At the r2SCAN+rVV10 level, the band of the antisymmetric N-H stretch of weakly hydrogen-bonded NH2 bonded to Al (3 modes per cell) at the reacting site after the step N-H* + HfCl4 → N-HfCl3* + HCl on (10$\bar{1}$0) surface of AlN with one NH$_{2}$ group bonded to each outermost aluminum and one hydrogen atom to each outermost nitrogen (0.9 nm² cell) (remark: the product may have lower forms) shows a mean internuclear distance r of the bonds taking part in the stretch of 1.014 Å and a hydrogen-bond length from H to Cl or N of 2.61 Å.